DFT results

Formula & Symmetry & Functional & Remark & N(E) within ~0.2 eV of E_F [states/eV per atom] \\
\hline
BaSrAg₂Zn₂ & P-3m1, #164 & r2SCAN & doubtful & 0.625 \\